Computed values

| Formula | System | Theory | Remark | Result |
|---|---|---|---|---|
| one molecule of NO on a suspended monolayer h-BN membrane lacking one nitrogen atom and the three atoms bonded to it (all 6 pore-rim atoms replaced by oxygen) | - | r2SCAN+rVV10 | r2SCAN+rVV10 missed its lab check on the few such cases measured | energy relative to the free gas (at the transition state for passing through) 0.42 eV; adsorption energy (in its physisorption well on the way in, negative if bound) -0.195 eV; adsorption energy (in its physisorption well on the way out, negative if bound) -0.107 eV |
| one H2 molecule on free-standing graphene with a single C vacancy | - | r2SCAN+rVV10 | r2SCAN+rVV10 missed its lab check on the few such cases measured; one such state, which may not be the lowest | energy relative to the free gas (dissociated and chemisorbed) -3.24 eV |
| one N2 molecule on free-standing monolayer 1H-MoS2 with one Mo vacancy | - | RPBE-D3(0) on r2SCAN+rVV10 geometries | r2SCAN+rVV10 missed its lab check on the few such cases measured; the gas bonds to the opening on its way, and may stay there; partly strain, at r2SCAN+rVV10's lattice constant | energy relative to the free gas (at the transition state for passing through) 3.76 eV; barrier to pass through the sheet from its physisorption well 3.86 eV |
| one Ar atom on free-standing monolayer h-BN with a single B vacancy | - | r2SCAN+rVV10 | r2SCAN+rVV10 missed its lab check on the few such cases measured | energy relative to the free gas (at the transition state for passing through) 5.37 eV; adsorption energy (in its physisorption well, negative if bound) -0.101 eV; barrier to pass through the sheet from its physisorption well 5.47 eV |
| one H2 molecule on free-standing monolayer 1H-WSe2 with one Se vacancy in the upper face | - | r2SCAN+rVV10 | r2SCAN+rVV10 missed its lab check on the few such cases measured; one such state, which may not be the lowest | energy relative to the free gas (dissociated and chemisorbed) -0.55 eV |
| one Ne atom on free-standing monolayer h-BN with a divacancy | - | r2SCAN+rVV10 | r2SCAN+rVV10 missed its lab check on the few such cases measured; bonds of the sheet break open | energy relative to the free gas (at the transition state for passing through) 2.73 eV; barrier to pass through the sheet from its physisorption well 2.78 eV; barrier from its well within the opening to the highest point of its way through 2.79 eV |
| one He atom on free-standing graphene with a 21.8° tilt boundary of pentagons and heptagons | - | r2SCAN+rVV10 | r2SCAN+rVV10 missed its lab check on the few such cases measured | energy relative to the free gas (at the transition state for passing through) 5.49 eV; adsorption energy (in its physisorption well, negative if bound) -0.016 eV; barrier to pass through the sheet from its physisorption well 5.51 eV |
| one neon atom on suspended defect-free monolayer 1H-TaS2 | - | RPBE-D3(0) on rev-vdW-DF2 geometries | r2SCAN+rVV10 missed its lab check on the few such cases measured; partly strain, at rev-vdW-DF2's lattice constant | energy relative to the free gas (at the transition state for passing through) 5.94 eV; barrier to pass through the sheet from its physisorption well 5.99 eV; barrier from its well within the opening to the highest point of its way through 0.103 eV |
| He/h-BN (one atom on a free-standing monolayer with a single N vacancy) | the relaxed defect's two sides differ, and one is called the upper | RPBE-D3(0) on r2SCAN+rVV10 geometries | r2SCAN+rVV10 missed its lab check on the few such cases measured; partly strain, at r2SCAN+rVV10's lattice constant | energy relative to the free gas (at the transition state for passing through) 3.66 eV; barrier to pass through the sheet from its physisorption well on the upper side 3.68 eV |
| one Ne atom on free-standing graphene with a ten-atom hole (two fused rings) whose 8 rim atoms each carry one H | - | r2SCAN+rVV10 | r2SCAN+rVV10 missed its lab check on the few such cases measured | energy relative to the free gas (at the transition state for passing through) 0.036 eV; adsorption energy (in its physisorption well, negative if bound) -0.067 eV; barrier to pass through the sheet from its physisorption well 0.103 eV |
| one neon atom on suspended defect-free monolayer 1H-MoSe2 | - | r2SCAN+rVV10 | r2SCAN+rVV10 missed its lab check on the few such cases measured | energy relative to the free gas (at the transition state for passing through) 6.87 eV; adsorption energy (in its physisorption well, negative if bound) -0.051 eV; energy relative to the free gas (in its well within the opening) 6.63 eV; barrier to pass through the sheet from its physisorption well 6.92 eV; barrier from its well within the opening to the highest point of its way through 0.236 eV |
| one Kr atom on free-standing monolayer h-BN with a ten-atom hole (two fused rings) whose 8 rim atoms each carry one H | the relaxed defect's two sides differ, and one is called the upper | RPBE-D3(0) on r2SCAN+rVV10 geometries | r2SCAN+rVV10 missed its lab check on the few such cases measured; partly strain, at r2SCAN+rVV10's lattice constant | energy relative to the free gas (at the transition state for passing through) 0.10 eV; barrier to pass through the sheet from its physisorption well on the upper side 0.23 eV |